crystal  symmetry  system  theory  remark  result
Cl on O's site in amorphous In-Zn oxide (In:Zn = 1:3)  -  at an O site originally bonded to In at 2.08 Å, In at 2.11 Å, Zn at 2.15 Å, In at 2.35 Å, Fermi level at the conduction band minimum, against ½Cl2 and ½O2  r²SCAN  a learned potential made the glass; not checked against measurements; one site in one model; in a larger cell the conduction band may take its electrons  energy of formation for charge state -1 4.32 eV
polar orthorhombic (Pca21) ZrO2 with 12.5% Ge on the cation sites, the dopants clustered on neighbouring sites  -  lowest unconstrained ferroelectric switching pathway identified for 32 f.u., Zr28Ge4O64 supercell, zero external stress  GGA-PBEsol  not checked against measurements  ferroelectric switching energy barrier 7.7 meV per formula unit
hafnon (HfSiO4)  -  point defect H_O  DD-RSH-CAM  the carriers may be the host's own; this method missed its lab check  (-/+) CTL above the VBM 6.75 eV; (-/+) CTL below the CBM 2.11 eV
CH3C(C)CHC(C)CH on Ru(0001)  -  -  RPBE//rev-vdW-DF2  the same calculation in rev-vdW-DF2 missed its lab check  energy of formation from CH4(g) and H2(g) 8.72 eV
BAs  F-43m, cubic  extrinsic Frank partial, 1/3⟨111⟩ partial dislocation, line along ⟨110⟩, fault in the (111) plane, core configuration of lowest energy found, periodic dipoles with 17 Å between cores  r²SCAN  the same calculation in HSE06 missed its lab check; the cell has little or no gap, so it may not be converged  E_HOMO − E_VBM(bulk) over both dislocation cores, with bulk E_g = 1.4 eV 0.71 eV; E_LUMO − E_VBM(bulk), lowest over both cores (bulk E_g = 1.4 eV) 0.77 eV
bond-breaking step MoO2Br2* → MoOBr2* + O* on oxygen-precovered molybdenum (110), 8.0 O nm⁻²  -  A = 1.12 nm²  RPBE//rev-vdW-DF2  the barrier may be far too high, as the path may not begin at the reactant's lowest pose; the saddle has no imaginary mode on a rigid slab; the layer rearranges into a higher form than its reference, and a lower one may exist  reverse reaction barrier with respect to separately adsorbed products 0.67 eV; transition-state energy referenced to the vapour-phase reactant -0.88 eV; ΔE_a,app (covered − clean), with gas-phase reference states 2.09 eV
Cu  Fm-3m, cubic  [111] tensile deformation with full transverse and shear relaxation  r²SCAN  past the first instability in r2SCAN  [1-10] lateral strain at a longitudinal tensile strain of 22.5% -3.0 %; [1-10] lateral strain at a longitudinal tensile strain of 25% -3.2 %; [1-10] lateral strain at a longitudinal tensile strain of 27.5% -3.3 %
zinc-blende GaP  F-43m, cubic  point defect W_Ga, M_tot = 1 μ_B at q = 0, M_tot = 0 μ_B at q = -1  HISS  such values missed their lab check  emission linewidth at 0 K for electron capture by the 0 charge state 0.12 eV; full width at half maximum of the emission band at 0 K for hole capture at charge -1 0.12 eV
PtAl2  Fm-3m  0.2 at.% excess Al  PBEsol + transition-state theory with r²SCAN vibrations  the same calculation in r2SCAN missed its lab check on diffusion in compounds; a lower path may exist  activation energy for net-transport (not tracer) diffusion of Pt at 300 °C 3.59 eV; log10 D_Pt (cm²/s) at 100 °C, net transport, not tracer -46.9; log10 D_Pt (cm²/s) at 300 °C, net transport, not tracer -30.0; log10 D_Pt (cm²/s) at 400 °C, net transport, not tracer -25.3
isolated neutral H–Al atom pair  -  spin-polarized (unrestricted), lowest state found  scalar-relativistic r²SCAN  -  number of spin-up minus spin-down electrons with the atoms 0.05 Å apart 2; number of spin-up minus spin-down electrons with the atoms 0.07 Å apart 2; number of spin-up minus spin-down electrons with the atoms 0.1 Å apart 2; number of spin-up minus spin-down electrons with the atoms 0.125 Å apart 2; number of spin-up minus spin-down electrons with the atoms 0.15 Å apart 2; number of spin-up minus spin-down electrons with the atoms 0.2 Å apart 2
InGaZnO4 (amorphous, low density, 4.75 g/cm³)  -  O atom (neighbours Zn at 1.85 Å (which has 3 O), Ga at 1.90 Å (4 O), In at 2.12 Å (3 O); 2.68 Å from the defect) at an O vacancy (charge 0; the missing O was bonded to 2 In and 1 Zn; nearest metals In at 2.1 Å, In at 2.2 Å, Zn at 2.5 Å, Zn at 2.8 Å and Zn at 3.6 Å)  HSE06 ΔSCF on r²SCAN geometries  not checked against measurements; a learned potential made the glass  O 1s binding energy relative to the average for oxygen in the defect-free film 0.34 eV
wet chemical oxidation of the Si-Si bond in silicon (cluster model SiHF2-SiH3) by aqueous HO2⁻  -  3 additional explicit water molecules, 1 M etchant, stepwise oxidation  r²SCAN-D4/SMD//B3LYP-D4  this method missed its lab check  ΔG_RC relative to isolated reactants (T = 25 °C) 18.5 kJ mol⁻¹; relative free energy ΔG of the adduct IM1 at 25 °C (separated reactants taken as zero) 3.1 kJ mol⁻¹; Gibbs energy of the second transition state relative to the separated reactants (Si-O forms and Si-O breaks, 25 °C) 22.2 kJ/mol; Gibbs energy of the second intermediate relative to the separated reactants (with the bond whole, 25 °C) 5.6 kJ/mol; ΔG(INT3, adduct) vs. separated reactants at 25 °C -52.9 kJ mol⁻¹; Gibbs energy of the fourth transition state relative to the separated reactants (Si-O forms, Si-Si breaks and O-O breaks, 25 °C) -49.1 kJ/mol
the gas-phase ion-pair formation e⁻ + CrO2Cl(NH2) → CrO2Cl⁻ + NH2⁺ + e⁻  -  -  CCSD(T)//ωB97X-D3(BJ)  not checked against measurements; some of this molecule's thresholds have a large triples correction  thermochemical threshold E_th(0 K) 11.11 eV
NH2⁻ + GeCl fragmentation channel in DEA to gaseous GeCl(NH2)  -  -  ωB97M-V//ωB97X-D3(BJ)  not checked against measurements  thermochemical threshold E_th(0 K) 3.08 eV
bare W(100)  -  one impact of a neutral 15 eV He atom, incident along the normal, on a line that passes 1.45 Å from W at the top and 1.70 Å from W at the top, slab at 0 K, at the moment of the greatest force on the projectile  r²SCAN+rVV10 on r²SCAN geometries  not checked against measurements; one trajectory, not a mean  system potential energy measured from that of the unperturbed target and the free projectile 13.47 eV
polar orthorhombic (Pca21) Hf0.5Zr0.5O2 with Dy on 6.25% of the cation sites and compensating vacancies on 1.56% of the O sites  -  stress-free, one quasi-random Hf15Zr15Dy2O63 cell, single domain, axis 1 the long one and 3 along the polarization as counted from fluorite  LDA  not checked against measurements  elastic modulus C11 394 GPa; elastic modulus C22 388 GPa; elastic modulus C33 377 GPa; elastic modulus C23 133 GPa; elastic modulus C13 133 GPa; elastic modulus C12 166 GPa
Sb in place of one Ir atom 0.7 Å below the stepped Ir(211) surface  -  Sb relaxes off the site  RPBE on rescaled rev-vdW-DF2 geometries  the same calculation in rev-vdW-DF2 missed its lab check on pure metals; metastable, as the impurity lies lower away from the site  substitution energy of Sb for Ir (Sb referenced to gas-phase SbH3 minus 3/2 H2, Ir to solid Ir) -2.02 eV; segregation energy relative to the equivalent site 4.6 Å below the surface (negative if this site is favored) -2.43 eV
gas-phase dissociative electron attachment e⁻ + AsCl2(NEtMe) → AsCl(NEtMe) + Cl⁻  -  -  ωB97M-V//ωB97X-D3(BJ)  not checked against measurements  thermochemical threshold E_th(0 K) -0.25 eV
Si dangling bond (backed by three N) with added Cl near the interface of SiO2 on Si3N4  -  6.8 angstroms inside the Si3N4 (amorphous) from interface 1  r²SCAN  one site in one model; a nearby site is lower; a lower state of another sort isn't counted; the site was built around H, so may be tight; a lower structure may be missing; not checked against measurements  dissociation energy for release of a free Cl atom, defect charge q = 0 in both initial and final states 3.74 eV
CoSi2  Fm-3m  interstitial Ti  PBEsol + defect scattering theory  not checked against measurements  residual resistivity per atomic percent in the dilute limit 6.01 μΩ cm per at.%
isolated neutral Tl–Bi atom pair  -  lowest state found, referenced to the free atoms  scalar-relativistic PBE0  not checked against measurements  interaction potential at an internuclear distance of 1 Å 441.9 eV; interaction potential at an internuclear distance of 1.1 Å 282.3 eV
isolated neutral Ag–Ta atom pair  -  lowest state found, referenced to the free atoms  scalar-relativistic ωB97M-V  not checked against measurements; lacks spin-orbit coupling, which matters here  interaction potential at an internuclear distance of 1.1 Å 152.5 eV; interaction potential at an internuclear distance of 1.2 Å 96.78 eV; interaction potential at an internuclear distance of 1.3 Å 61.81 eV; interaction potential at an internuclear distance of 1.4 Å 39.67 eV; interaction potential at an internuclear distance of 1.5 Å 25.57 eV; interaction potential at an internuclear distance of 1.6 Å 16.51 eV
clean C54-TiSi2(001) relative to a-SiO2 with a surface coverage of 4.1 OH nm⁻²  -  initial uptake of tricarbonyl(trimethylenemethane)ruthenium with no inhibitor, at 10 Pa precursor  transition-state theory on rev-vdW-DF2//r²SCAN+rVV10 (no better than guessing on published processes)  this method missed its lab check on sticking probabilities; first steps on ideal surfaces, not a film's selectivity; one patch of a glass that a learned potential made; the limits are for a further step that takes 1 s or no time; the reference surface relaxed to a lower form; the slab has a lower form; this approach missed its lab check on selectivity; uptake on TiSi2(001) may be too high  lower limit of log10(uptake rate on TiSi2(001) / uptake rate on SiO2) at 250 °C 7.9; lower limit of log10(uptake rate on TiSi2(001) / uptake rate on SiO2) at 350 °C 7.5; log10(r_TiSi2(001)/r_SiO2) upper bound (250 °C) 10.3; log10(r_TiSi2(001)/r_SiO2) upper bound (350 °C) 11.6
Hf2Be17  R-3m, rhombohedral  geometry optimized at the r²SCAN level  LAK  -  ⟨v_F⟩ 6.92 ×10⁵ m/s